We ran PET-MAD-S 1.6 (machine-learned potential) on Al6SbP2As3 in P31m and found that its volume is 23.1 Å³/atom.
We ran r²SCAN on InGa2P3 in Cmc21 and found that its volume is 22.0 Å³/atom.